## Sr2IrPtGa4 (Amm2), (001) biaxial strain, ε = +0.75%
r2SCAN results
longest Ir–neighbour distance in the first coordination sphere: 2.570 Å
lattice strain perpendicular to the (001) planes: -0.625 %

## IrSn4 (Ccce)
r2SCAN results
longest Ir–neighbour distance in the first coordination sphere: 2.765 Å

## ordered W0.5Mo0.5IrCo2 (Amm2), (001) biaxial strain, ε = +0.5%
PBEsol results
longest Ir–neighbour distance in the first coordination sphere: 2.712 Å
lattice strain perpendicular to the (001) planes: -0.369 %

## B19 WIr
r2SCAN results
longest Ir–neighbour distance in the first coordination sphere: 2.804 Å